Simulation summary

bare Rh(100) following iodine adsorption, 0.9 × 10¹⁴ cm⁻² I added, simulation cell with a 1.15 nm² cross-section parallel to the surface
functional: r²SCAN+rVV10
remark: from a provisional projection; its electronic state is in doubt
mean ICOHP for I-Rh pairs where the added I binds to 4 Rh: -1.70 eV
ICOBI-derived mean bond order of I–Rh bonds formed by added I having 4 Rh in the first coordination shell: 0.28